Task: estimate the RPBE//rev-vdW-DF2 result for the reaction 3/4 CoSi(s) + SiH3Cl(g) → 3/4 CoSi2(s) + 1/4 SiCl4(g) + 3/2 H2(g) (remark: not checked against measurements).
Answer: ZPE-uncorrected reaction energy (electronic energies only) -0.12 eV, ΔrG at 200 °C, pi = 1 bar for every gas -0.45 eV, ΔrG at 300 °C, pi = 1 bar for every gas -0.51 eV and ΔrG at 400 °C, pi = 1 bar for every gas -0.57 eV

Task: estimate the RPBE//rev-vdW-DF2 result for the reaction 1/2 [RhCl(CO)2]2(g) + 3/2 H2O2(g) → Rh(s) + 2 CO2(g) + HCl(g) + H2O(g) (remark: this method missed its lab check, putting depositions too far uphill).
Answer: ZPE-uncorrected reaction energy (electronic energies only) -4.97 eV, ΔrG at 200 °C, pi = 1 bar for every gas -6.17 eV, ΔrG at 300 °C, pi = 1 bar for every gas -6.40 eV and ΔrG at 400 °C, pi = 1 bar for every gas -6.62 eV

Task: estimate the RPBE//rev-vdW-DF2 result for the reaction Mo(N(CH3)2)4(g) + 2 CH3CH(CH3)OH(g) → Mo(s) + 2 CH3C(CH3)O(g) + 4 HN(CH3)2(g) (remark: this method missed its lab check, putting depositions too far uphill).
Answer: ZPE-uncorrected reaction energy (electronic energies only) -0.99 eV, ΔrG at 200 °C, pi = 1 bar for every gas -3.49 eV, ΔrG at 300 °C, pi = 1 bar for every gas -3.98 eV and ΔrG at 400 °C, pi = 1 bar for every gas -4.47 eV

Task: estimate the optB88-vdW//rev-vdW-DF2 result for the reaction Ru(Me-amd)2(CO)2(g) + 4 Zn(C2H5)2(g) → Ru(s) + 4 Zn(g) + 10 C2H4(g) + 4 HCN(g) + 2 CO(g) + 7 H2(g) (Me-amd: N,N'-dimethylacetamidinate) (remark: this method missed its lab check, putting depositions too far uphill).
Answer: ZPE-uncorrected reaction energy (electronic energies only) 17.51 eV, ΔrG at 200 °C, pi = 1 bar for every gas 1.16 eV, ΔrG at 300 °C, pi = 1 bar for every gas -1.76 eV and ΔrG at 400 °C, pi = 1 bar for every gas -4.67 eV

Task: estimate the r2SCAN+rVV10//rev-vdW-DF2 result for the reaction Co(acac)3(g) + 2 SiH3N(CH3)2(g) → CoSi2(s) + 2 HN(CH3)2(g) + 2 CH3CCH(g) + 3 CH2CO(g) + 3 CO(g) + 11/2 H2(g) (acac: acetylacetonate) (remark: this method missed its lab check, putting depositions too far uphill).
Answer: ZPE-uncorrected reaction energy (electronic energies only) 13.90 eV, ΔrG at 200 °C, pi = 1 bar for every gas 3.57 eV, ΔrG at 300 °C, pi = 1 bar for every gas 1.71 eV and ΔrG at 400 °C, pi = 1 bar for every gas -0.15 eV

Task: estimate the r2SCAN+rVV10//rev-vdW-DF2 result for the reaction WCl₅(g) + 9/2 SiH₃N(CH₃)₂(g) → WSi₂(s) + 9/2 HN(CH₃)₂(g) + 5/2 SiCl₂(g) + 9/2 H₂(g) (remark: this method missed its lab check, putting depositions too far uphill).
Answer: ZPE-uncorrected reaction energy (electronic energies only) 0.79 eV, ΔrG at 200 °C, pi = 1 bar for every gas -2.71 eV, ΔrG at 300 °C, pi = 1 bar for every gas -3.44 eV and ΔrG at 400 °C, pi = 1 bar for every gas -4.16 eV

Q: What does RPBE//rev-vdW-DF2 give for the reaction Ni(Me-amd)2(g) + 2 SiH3N(CH3)2(g) → NiSi2(s) + 2 CH3NC(CH3)NCH2(g) + 2 CH3NCH2(g) + 5 H2(g) (Me-amd: N,N'-dimethylacetamidinate) (remark: this method missed its lab check, putting depositions too far uphill)?
A: The ZPE-uncorrected reaction energy (electronic energies only) is 2.90 eV, the ΔrG at 200 °C, pi = 1 bar for every gas is -1.56 eV, the ΔrG at 300 °C, pi = 1 bar for every gas is -2.32 eV and the ΔrG at 400 °C, pi = 1 bar for every gas is -3.09 eV.

Q: What does r2SCAN+rVV10//rev-vdW-DF2 give for the reaction NiCp2(g) + 2 SiH3Cl(g) → NiSi(s) + 2 CpH(g) + SiCl2(g) + 2 H2(g) (remark: this method missed its lab check, putting depositions too far uphill)?
A: The ZPE-uncorrected reaction energy (electronic energies only) is -0.02 eV, the ΔrG at 200 °C, pi = 1 bar for every gas is -1.22 eV, the ΔrG at 300 °C, pi = 1 bar for every gas is -1.47 eV and the ΔrG at 400 °C, pi = 1 bar for every gas is -1.71 eV.

Q: What does RPBE//rev-vdW-DF2 give for the heterogeneous reaction IrH(CO)₄(gas) + 4 H₂O(gas) → Ir(solid) + 4 CO₂(gas) + 9/2 H₂(gas) (remark: this method missed its lab check, putting depositions too far uphill)?
A: The ZPE-uncorrected reaction energy (electronic energies only) is -0.20 eV, the ΔrG at 200 °C, pi = 1 bar for every gas is -2.36 eV, the ΔrG at 300 °C, pi = 1 bar for every gas is -2.67 eV and the ΔrG at 400 °C, pi = 1 bar for every gas is -2.99 eV.

Q: What does rev-vdW-DF2 give for the net reaction Mo(CO)₆(g) + Si₂H₆(g) = MoSi₂(s) + 6CO(g) + 3H₂(g) (remark: this method missed its lab check, putting depositions too far uphill)?
A: The ZPE-uncorrected reaction energy (electronic energies only) is 3.16 eV, the ΔrG at 200 °C, pi = 1 bar for every gas is -1.55 eV, the ΔrG at 300 °C, pi = 1 bar for every gas is -2.44 eV and the ΔrG at 400 °C, pi = 1 bar for every gas is -3.32 eV.

Task: estimate the RPBE//rev-vdW-DF2 result for the reaction NbCl5(g) + 13/8 Si2H6(g) → NbSi2(s) + 5/4 SiCl4(g) + 39/8 H2(g) (remark: this method missed its lab check, putting depositions too far uphill).
Answer: ZPE-uncorrected reaction energy (electronic energies only) -1.94 eV, ΔrG at 200 °C, pi = 1 bar for every gas -3.59 eV, ΔrG at 300 °C, pi = 1 bar for every gas -3.90 eV and ΔrG at 400 °C, pi = 1 bar for every gas -4.21 eV

Task: estimate the optB88-vdW//rev-vdW-DF2 result for the reaction 3 Ir(acac)(CO)2(g) + 5/2 Si2H6(g) → Ir3Si5(s) + 3 CH3C(O)CHCCH2(g) + 3/2 CO2(g) + 9/2 CO(g) + 15/2 H2(g) + 3/2 H2O(g) (acac: acetylacetonate) (remark: this method missed its lab check, putting depositions too far uphill).
Answer: ZPE-uncorrected reaction energy (electronic energies only) 2.66 eV, ΔrG at 200 °C, pi = 1 bar for every gas -6.05 eV, ΔrG at 300 °C, pi = 1 bar for every gas -7.68 eV and ΔrG at 400 °C, pi = 1 bar for every gas -9.30 eV

Task: estimate the r2SCAN+rVV10//rev-vdW-DF2 result for the reaction 13/2 RhSi(s) + Rh(acac)(CO)2(g) → 3/2 Rh5Si3(s) + 2 SiO2(s) + 21/4 C(s) + 7/4 CH4(g) (acac: acetylacetonate) (remark: this method missed its lab check, putting depositions too far uphill).
Answer: ZPE-uncorrected reaction energy (electronic energies only) -11.58 eV, ΔrG at 200 °C, pi = 1 bar for every gas -11.40 eV, ΔrG at 300 °C, pi = 1 bar for every gas -11.36 eV and ΔrG at 400 °C, pi = 1 bar for every gas -11.30 eV

Task: estimate the RPBE//rev-vdW-DF2 result for the reaction 4 CuAl2(s) + AlH3(N(CH3)3)(g) → Al4C3(s) + 4 CuAl(s) + AlN(s) + 6 H2(g) (remark: this method missed its lab check, putting depositions too far uphill).
Answer: ZPE-uncorrected reaction energy (electronic energies only) -1.53 eV, ΔrG at 200 °C, pi = 1 bar for every gas -4.92 eV, ΔrG at 300 °C, pi = 1 bar for every gas -5.40 eV and ΔrG at 400 °C, pi = 1 bar for every gas -5.91 eV

Q: What does r2SCAN+rVV10//rev-vdW-DF2 give for the reaction Ti(C6H6)2(g) + 9/2 [AlH(CH3)2]2(g) → Al3Ti(s) + 6 Al(CH3)3(g) + 2 C6H6(g) + 9/2 H2(g) (remark: this method missed its lab check, putting depositions too far uphill)?
A: The ZPE-uncorrected reaction energy (electronic energies only) is 1.77 eV, the ΔrG at 200 °C, pi = 1 bar for every gas is -3.16 eV, the ΔrG at 300 °C, pi = 1 bar for every gas is -4.11 eV and the ΔrG at 400 °C, pi = 1 bar for every gas is -5.06 eV.

Q: What does RPBE//rev-vdW-DF2 give for the reaction Co(CH2CHCH2)(CO)3(g) + 1/2 H2(g) → Co(s) + 3/2 C2H4(g) + 3 CO(g) (remark: this method missed its lab check, putting depositions too far uphill)?
A: The ZPE-uncorrected reaction energy (electronic energies only) is 2.17 eV, the ΔrG at 200 °C, pi = 1 bar for every gas is -0.10 eV, the ΔrG at 300 °C, pi = 1 bar for every gas is -0.55 eV and the ΔrG at 400 °C, pi = 1 bar for every gas is -0.98 eV.